Computed values

Dy3Au3Sb4 (I-43d) / r2SCAN meta-GGA / √⟨u²⟩ per Cartesian component for Dy at 298 K 0.094 Å / √⟨u²⟩ per Cartesian component for Au at 298 K 0.095 Å / √⟨u²⟩ per Cartesian component for Sb at 298 K 0.084 Å
Mg3MnTe4 (P-4m2) / r²SCAN+rVV10 and PBEsol+U / maximum longitudinal piezoelectric coefficient e33* 0.15 C m⁻² / largest longitudinal piezoelectric modulus d 4.0 pC/N / largest piezoelectric shear constant d 7.3 pC/N / magnitude of dh 0.0 pC/N / max. longitudinal piezo voltage constant g 56.0 mV m/N / square of the maximum thickness-mode electromechanical coupling factor 0.5 %
BaPdO₃ (No. 186), n-type carriers / HSE06 with spin–orbit coupling / thermopower at 300 K for a doping level of 1e+18 cm⁻³ -704 uV/K / thermopower at 300 K for a doping level of 1e+19 cm⁻³ -506 uV/K / thermopower at 300 K for a doping level of 1e+20 cm⁻³ -309 uV/K / thermopower at 300 K for a doping level of 1e+21 cm⁻³ -127 uV/K
Cu₂(CH₄N₂S)(CN)₂ (No. 4) / r2SCAN meta-GGA / Cu-projected ⟨ωph⟩ 143 cm^-1 / C-projected ⟨ωph⟩ 736 cm^-1 / N-projected ⟨ωph⟩ 604 cm^-1 / H-projected ⟨ωph⟩ 1683 cm^-1 / S-projected ⟨ωph⟩ 291 cm^-1
MgSb (Pbca), at 300 K / r²SCAN+rVV10 / lattice thermal conductivity along the a axis within a single 100 nm grain 2.2 W m-1 K-1 / lattice thermal conductivity along the b axis within a single 100 nm grain 1.6 W m-1 K-1 / lattice thermal conductivity κL of an individual 100 nm crystallite along the c axis 1.4 W m-1 K-1
BiAlS₃ (No. 14) / r²SCAN+rVV10 / root-mean-square displacement of bismuth atoms along a at 298 K 0.130 Å / square root of the b-axis mean-square displacement of Bi at 298 K 0.106 Å / rms displacement of Bi along c at 298 K 0.119 Å / root-mean-square displacement of aluminum atoms along a at 298 K 0.113 Å / square root of the b-axis mean-square displacement of Al at 298 K 0.092 Å / rms displacement of Al along c at 298 K 0.127 Å
KIO₃ (No. 161) / r2SCAN meta-GGA (remark: signs depend on the cell's orientation) / piezoelectric coefficient d15 25.9 pC/N / piezoelectric coefficient d22 6.0 pC/N / piezoelectric coefficient d31 -13.0 pC/N / piezoelectric coefficient d33 73.5 pC/N
Ca₅Co₂Sc₂O₁₂ (No. 5) / r²SCAN+U and HSE06 (remark: signs depend on the cell's orientation) / piezoelectric coefficient d34 2.0 pC/N / piezoelectric coefficient d36 -1.0 pC/N
LiN₃ (No. 12) / r2SCAN meta-GGA / electron polaron coupling constant α 5.67 / hole Fröhlich coupling constant 6.50 / effective LO phonon energy ħω_LO 57 meV
CoMnCrO4 (P4122) / r²SCAN+U / √⟨u²⟩ per Cartesian component for Co at 298 K 0.069 Å / √⟨u²⟩ per Cartesian component for Mn at 298 K 0.062 Å / √⟨u²⟩ per Cartesian component for Cr at 298 K 0.058 Å / √⟨u²⟩ per Cartesian component for O at 298 K 0.071 Å
Na₂LiY₃Se₆ (No. 12) / r²SCAN+rVV10 / √⟨u²⟩ per Cartesian component for Na at 298 K 0.129 Å / √⟨u²⟩ per Cartesian component for Li at 298 K 0.242 Å / √⟨u²⟩ per Cartesian component for Y at 298 K 0.093 Å / √⟨u²⟩ per Cartesian component for Se at 298 K 0.094 Å
LaTiGe₃ (No. 194) / HSE06 with spin–orbit coupling / Seebeck coefficient at zero doping and 300 K with 1/τ(E) ∝ DOS(E) 0 uV/K / Seebeck coefficient at zero doping and 600 K with 1/τ(E) ∝ DOS(E) 11 uV/K / Seebeck coefficient at zero doping and 900 K with 1/τ(E) ∝ DOS(E) 25 uV/K
Ti2Fe3As2 (R3m) / r2SCAN meta-GGA / frequency of the strongest IR mode 273 cm^-1 / IIR of the strongest band 2799 km/mol / sum of IR intensities 10534 km/mol / max. polar LO freq. 389 cm^-1
Li2Fe3SnO8 (Cc) / r²SCAN+U / magnetic moment per atom 0.3 μ_B/atom
PbSe (No. 186), mobile holes (h⁺) / HSE06 with spin–orbit coupling / thermopower at 300 K for a doping level of 1e+18 cm⁻³ 165 uV/K / thermopower at 300 K for a doping level of 1e+19 cm⁻³ 81 uV/K / thermopower at 300 K for a doping level of 1e+20 cm⁻³ 63 uV/K
NiAlCrO4 (P4122) / r²SCAN+U (remark: without LO-TO splitting) / highest-frequency Γ mode without LO–TO splitting 757 cm^-1